We ran TASK on the Zn-Sn-Bi compound ZnSn2Bi (space group R3m) and found that its density of states within about 0.2 eV of the Fermi energy is 0.361 states/eV per atom and its average Fermi velocity is 9.947 10⁵ m/s. We ran r2SCAN on the Ta-Nb compound Ta11Nb (space group C2/m) and found that its cell parameter a is 4.667 Å, its b-axis lattice constant is 14.01 Å and its c lattice constant is 6.624 Å. We ran LDA on a neutral Sc vacancy (site 1 of 3) in Sc5SbBi4 (space group Immm) (30-atom cell) and found that its density of states within about 0.4 eV of the Fermi energy is 0.354 states/eV per atom. We ran LDA on CsKPtTe2 (cesium potassium platinum telluride) (space group Imm2) (remark: doubtful) and found that its electron effective mass m* is 0.45 mₑ. When Al_Sn in SnGe2 (tin germanide) (space group I41/amd) (1-in-10 replacement) is calculated with SevenNet-l3i5 (machine-learned potential), the substitutional energy is -0.1 eV. We ran PBEsol on neutral P_Al (site 3 of 3) in Al3GaAs2P2 (space group Pm) (supercell size: 32 atoms, reference: pure elements) and found that its defect formation energy is 2.9 eV. We ran r2SCAN on S_B (9-fold site) in Ti3B4 (titanium boride) (space group C2/m) (1-in-20 replacement) and found that its density of states within about 0.4 eV of the Fermi energy is 0.308 states/eV per atom. When ordered AlP0.5As0.5 (space group R-3m) is calculated with r2SCAN+D4, the cell volume per atom is 17 Å3/atom. We ran TM on neutral Vac_Au (13-fold site) in Au-Ag-Al compound Au4Ag3Al (space group P4/mmm) (supercell size: 32 atoms, reference: pure elements) (remark: doubtful: it includes the strain energy of another functional's geometry) and found that its defect formation energy is 1.2 eV. We ran r2SCAN on Y2Cr2C3 (yttrium chromium carbide) (space group C2/m) and found that its density of states within about 0.4 eV of the Fermi energy is 0.579 states/eV per atom. When Al3GaN2As2 (space group P3m1) is calculated with WC, the density of states within about 0.4 eV of the Fermi energy is 0.113 states/eV per atom. When a sheet of Ge2PtSe2Te2 is calculated with vdW-DF3-opt1, the conduction band minimum below the vacuum level is 5.0 eV. When In_Ru in Ru-Sn compound RuSn2 (space group I4/mcm) (1-in-8 replacement) is calculated with PBEsol, the substitutional energy is 0.6 eV. When Ta4PtNi (space group P4/mcc) is calculated with PET-OMat-S (machine-learned potential), the elastic constant C44 is 92.66 GPa, the Poisson's ratio νH in the Hill approximation is 0.325, the longitudinal sound velocity vl (polycrystalline) is 4.548 km s⁻¹, the vt (polycrystal) is 2.316 km s⁻¹ and the Debye temperature (elastic) is 302.1 K. When neutral Ti_Mo in Ti3MoC4 (titanium molybdenum carbide) (space group R-3m) (32 atoms per supercell) is calculated with r2SCAN, the density of states within about 0.4 eV of the Fermi energy is 0.246 states/eV per atom. When AlGa2P2Sb (space group Cm) is calculated with MACE-MPA-0+D3(BJ) (machine-learned potential), the formation energy from the elements is -0.3 eV atom⁻¹.